First-principles data

## Rb2Cu2HfS4 in C222
r²SCAN results
lowest zone-center optical phonon frequency (negative if imaginary): 52.36 1/cm